Calculations on a (010) slab of orthorhombic Nb$_{2}$B$_{3}$ (Cmcm) with r2SCAN meta-GGA yield a surface energy of 3.08 J/m^2.